{"formula": "BeCd3S2Te2", "sg": "Cm", "xc": "optB88-vdW", "remark": "doubtful: it includes the strain energy of another functional's geometry", "formation enthalpy [eV atom⁻¹]": -0.6}
{"formula": "Hf4InRh", "sg": "P4/mmm", "xc": "TPSS", "formation enthalpy [eV atom⁻¹]": -0.4}
{"formula": "Ga3As3Te4Se2", "sg": "P-1", "xc": "DFT (r2SCAN)", "polycrystalline shear modulus in the Voigt-Reuss-Hill approximation [GPa]": 28.75, "Young's modulus (Voigt–Reuss–Hill average) [GPa]": 69.73, "ν_VRH": 0.212, "polycrystalline longitudinal elastic wave velocity v_l [km s⁻¹]": 3.581, "polycrystalline transverse sound velocity [km s⁻¹]": 2.164, "θ_D^el [K]": 244.1}
{"formula": "AsCuLi2S4", "sg": "I-42m", "xc": "hybrid DFT (HSE06)", "a [Å]": 5.309, "mass density [g/cm^3]": 2.999, "mean distance to the closest neighbouring atom [Å]": 2.258}
{"formula": "CuIrTi", "sg": "Cmcm", "xc": "PET-OMAD-S (machine-learned potential)", "lowest optical-branch frequency at the BZ center (negative for an imaginary mode) [1/cm]": 38.53}
{"formula": "CrNi3Zn2", "sg": "P4/mmm", "xc": "DFT (r2SCAN)", "average volume per atom [Å³ per atom]": 11}
{"formula": "AgLi3Te", "sg": "P63/m", "xc": "DFT (r2SCAN)", "remark": "without LO-TO splitting", "highest-frequency Γ mode without LO–TO splitting [1/cm]": 335}
{"formula": "AlN3Sc2", "sg": "Immm", "case": "external pressure of 2 GPa", "xc": "DFT (r2SCAN)", "theoretical direct band gap [eV]": 2.023}
{"formula": "Ca4S6ScY", "sg": "C2/m", "case": "constrained to the Ca4YScSe6 lattice", "xc": "WC", "DOS within ~0.4 eV of E_F [states/eV per atom]": 0.423}
{"formula": "At2Zn", "sg": "I-42d", "xc": "DFT (r2SCAN)", "formation enthalpy [eV atom⁻¹]": -0.8}
{"formula": "BeGe2MgP4", "sg": "I-4", "case": "biaxial ε_∥ = +1%, (110) plane", "xc": "hybrid DFT (HSE06)", "theoretical band gap [eV]": 1.8}
{"formula": "CrMn2Pd", "sg": "Fm-3m", "xc": "MACE-MPA-0 (machine-learned potential)", "remark": "without LO-TO splitting", "highest-frequency Γ mode without LO–TO splitting [1/cm]": 213}